Calculated properties

Calculations on Ag1 Pd1 Rh1 Ti1 in Pmmm with HSE12 yield an atomic volume of 15 Å3/atom.
With vdW-DF2, we obtain for Ni2 Sc1 Si2 in I4/mmm a DOS near E_F (about ±0.2 eV) of 0.731 states/eV per atom.